We ran r2SCAN meta-GGA on Al2ZnSr6 [Immm, no. 71] and found that its volume is 39.7 Å³ per atom. We ran r2SCAN meta-GGA on Ag2IrSc3 [Cmmm, no. 65] and found that its volume is 18.7 Å³ per atom. We ran r2SCAN meta-GGA on CoScGe [P4/nmm, no. 129] and found that its volume is 15.9 Å³ per atom. When Sr2Pt4Al3Sn [P-4m2] is calculated with r2SCAN meta-GGA, the volume is 20.5 Å³ per atom.